| crystal | symmetry | functional | ΔE_f [eV/atom] | experiment |
|---|---|---|---|---|
| Sb6O13 | Cm | r2SCAN+rVV10 | -1.5 | Sb6O13 (Fd-3m): formation enthalpy -2805.8 kJ/mol (298 K) |
| barium manganate(V) (Ba3Mn2O8) | R-3m | r2SCAN | -2.6 | - |